First-principles data

At the HSE06 level, ordered Ge$_{0.4}$Si$_{0.6}$ (Imm2, No. 44) shows a computed band gap of 0.9 eV.